Calculated properties

Task: estimate the PBEsol result for neutral V_O (next to 1 Si and 2 Sn) in Sn₂HfSiO₈ (Immm, no. 71) (24-atom host supercell, chemical potentials taken from the elemental phases).
Answer: formation energy E_f 3.57 eV

Task: estimate the rev-vdW-DF2 result for neutral V_Te (site 1 of 6) in Hg₅CdTe₆ (P1, no. 1) (24-atom host supercell, chemical potentials taken from the elemental phases) (remark: doubtful: it includes the strain energy of another functional's geometry).
Answer: formation energy E_f 1.22 eV

Q: What does PBEsol give for neutral Geᵢ in Sn₅GeSi₄ (Cm, no. 8) (30-atom host supercell, chemical potentials taken from the elemental phases)?
A: The formation energy E_f is 2.50 eV.

Task: estimate the r2SCAN result for neutral Pd_Hf in Al₃AuNiPdHf₃ (P3, no. 143) (27-atom host supercell, chemical potentials taken from the elemental phases).
Answer: formation energy E_f 1.02 eV

Q: What does r2SCAN give for neutral S_Se in In₅AgS₄Se₄ (P-42m, no. 111) (28-atom host supercell, chemical potentials taken from the elemental phases)?
A: The formation energy E_f is -0.09 eV.

Q: What does HSE06 give for neutral V_S in Pb₇S₆Se (R-3, no. 148) (28-atom host supercell, chemical potentials taken from the elemental phases) (remark: doubtful: it includes the strain energy of another functional's geometry)?
A: The formation energy E_f is 2.35 eV.

Task: estimate the PET-OMat-S (machine-learned potential) result for neutral V_Ga in GaFeMn (I4mm, no. 107) (27-atom host supercell, chemical potentials taken from the elemental phases).
Answer: formation energy E_f 1.64 eV

Q: What does PET-OMat-S (machine-learned potential) give for neutral Mg_Rh in PtRhMg₆ (C2/m, no. 12) (32-atom host supercell, chemical potentials taken from the elemental phases)?
A: The formation energy E_f is 1.08 eV.

Q: What does PBEsol give for a neutral Pd-on-Nb antisite in Nb2Pd9Sb (P4/mmm) (24-atom cell, from the pure elements)?
A: The formation energy E_f is 0.54 eV.

Task: estimate the r2SCAN result for neutral Ir_Pt in PtIr₉W₂ (P4/mmm, no. 123) (48-atom host supercell, chemical potentials taken from the elemental phases).
Answer: formation energy E_f 0.28 eV

Task: estimate the MACE-MPA-0 (machine-learned potential) result for neutral Heᵢ in LuCaNaH₆ (P-6, no. 174) (27-atom host supercell, chemical potentials taken from the elemental phases).
Answer: formation energy E_f 0.19 eV

Q: What does TM give for neutral V_Fe (3-fold site) in Fe₆B₂Si (Immm, no. 71) (36-atom host supercell, chemical potentials taken from the elemental phases) (remark: doubtful: it includes the strain energy of another functional's geometry)?
A: The formation energy E_f is 2.01 eV.

Q: What does LDA give for neutral V_In (site 3 of 3) in InAg₂ (P-6m2, no. 187) (in the silver-rich limit, using a cell of 48 atoms) (remark: doubtful: it includes the strain energy of another functional's geometry)?
A: The formation energy E_f is 1.19 eV.

Q: What does HSE06 give for neutral V_Cu (site 2 of 3) in Zn₆Cu₅Pd (Cmmm, no. 65) (36-atom host supercell, chemical potentials taken from the elemental phases) (remark: doubtful: it includes the strain energy of another functional's geometry)?
A: The formation energy E_f is 0.66 eV.

Q: What does PBEsol give for neutral V_La (site 1 of 2) in HfLa₂SrO₆ (R3, no. 146) (40-atom host supercell, chemical potentials taken from the elemental phases)?
A: The formation energy E_f is 12.07 eV.

Task: estimate the HSE06+D3(BJ) result for neutral V_S (next to 1 Mo and 2 W) in MoTiW₂S₈ (Pmm2, no. 25) (24-atom host supercell, chemical potentials taken from the elemental phases) (remark: doubtful: it includes the strain energy of another functional's geometry).
Answer: formation energy E_f 4.18 eV

Task: estimate the r2SCAN result for neutral V_Ag in GaAgGeSe₄ (I-4, no. 82) (56-atom host supercell, chemical potentials taken from the elemental phases).
Answer: formation energy E_f 1.26 eV

Q: What does PBEsol give for neutral V_Ir (site 3 of 3) in Ir₃Ti₄ (P-1, no. 2) (in the titanium-rich limit, using a cell of 28 atoms)?
A: The formation energy E_f is 0.48 eV.

Q: What does r2SCAN give for neutral V_Al (site 2 of 2) in Al₃In₅As₈ (P222, no. 16) (32-atom host supercell, chemical potentials taken from the elemental phases)?
A: The formation energy E_f is 4.32 eV.

Task: estimate the HSE06 result for neutral V_S (next to 3 Zr) in MoZrS₂Te₂ (P3m1, no. 156) (24-atom host supercell, chemical potentials taken from the elemental phases) (remark: doubtful: it includes the strain energy of another functional's geometry).
Answer: formation energy E_f 3.06 eV

Q: What does MACE-MPA-0 (machine-learned potential) give for a neutral C vacancy in C (P6/mmm) (72-atom cell, from the pure elements) (remark: doubtful: it includes the strain energy of another functional's geometry)?
A: The formation energy E_f is 7.07 eV.
When C (graphite, P63/mmc) is measured, the vacancy formation energy is 7 eV (experimental estimate).

Task: estimate the SCAN result for a neutral Cu-on-Te antisite in Sc6CuTe2 (P-62m) (27-atom cell, from the pure elements) (remark: doubtful: it includes the strain energy of another functional's geometry).
Answer: formation energy E_f 2.93 eV

Q: What does r2SCAN give for neutral Au_P in AuSrP (Pmmm, no. 47) (24-atom host supercell, chemical potentials taken from the elemental phases)?
A: The formation energy E_f is 0.68 eV.

Task: estimate the MS0 result for neutral S_Se in a sheet of SnSSe (24-atom host supercell, chemical potentials taken from the elemental phases).
Answer: formation energy E_f -0.14 eV

Q: What does PBEsol give for neutral V_S (next to 3 Cd and 1 Zn) in Zn₅CdS₂Se₄ (P3m1, no. 156) (36-atom host supercell, chemical potentials taken from the elemental phases)?
A: The formation energy E_f is 2.48 eV.

Q: What does PBEsol+D3 give for a neutral Cu interstitial in Si4CGe3 (C2) (64-atom cell, from the pure elements) (remark: doubtful: it includes the strain energy of another functional's geometry)?
A: The formation energy E_f is 1.26 eV.

Q: What does r2SCAN give for a neutral O interstitial in FePd2Cu (P4/mmm) (32-atom cell, from the pure elements)?
A: The formation energy E_f is 0.34 eV.

Q: What does PET-OMat-S+D3(BJ) (machine-learned potential) give for neutral V_In in InTlRb₂O₄ (P2/m, no. 10) (32-atom host supercell, chemical potentials taken from the elemental phases)?
A: The formation energy E_f is 8.33 eV.

Q: What does PET-OMAD-S (machine-learned potential) give for a neutral In vacancy (site 2 of 2) in AgCuIn4 (Cccm) (36-atom cell, from the pure elements)?
A: The formation energy E_f is 0.69 eV.

Q: What does r2SCAN give for neutral Oᵢ in ThK₄O₄ (C2/m, no. 12) (27-atom host supercell, chemical potentials taken from the elemental phases)?
A: The formation energy E_f is -0.22 eV.

Task: estimate the r2SCAN+D3(BJ) result for a neutral P-on-N antisite (site 3 of 3) in InAl3N3P (Pm) (32-atom cell, from the pure elements).
Answer: formation energy E_f 1.91 eV

Q: What does WC give for neutral V_At in Ca₂SbAt (R-3m, no. 166) (28-atom host supercell, chemical potentials taken from the elemental phases) (remark: doubtful: it includes the strain energy of another functional's geometry)?
A: The formation energy E_f is 3.37 eV.